| Compound | Space group | Theory | Calculated band gap [eV] |
|---|---|---|---|
| Sc₅SiS₄ | I4/m | HSE12s | 0.00 |